{"compound": "SnGe2Si3N8", "space_group": "Pm", "system": "+2% uniaxial deformation along [010], cell otherwise fixed", "method": "DFT (PBE)", "energy relative to the unstrained structure [meV per atom]": 5.566, "σ_uniaxial (tensile > 0) [GPa]": 7.419}
{"compound": "ordered Zr0.5Ti0.5N", "space_group": "P4/mmm", "method": "DFT (PBEsol)", "remark": "without LO-TO splitting", "ω_max(Γ) [cm⁻¹]": 587}
{"compound": "TiSiO4", "space_group": "P321", "method": "PBE0", "calculated minimum direct band gap [eV]": 6.183}
{"compound": "Pt3SSe5", "system": "2D sheet", "method": "DFT-LDA", "a [angstrom]": 3.638, "b-axis length [angstrom]": 18.91, "mean nearest-neighbour distance [angstrom]": 2.440, "distance between the outermost atomic planes [angstrom]": 2.694}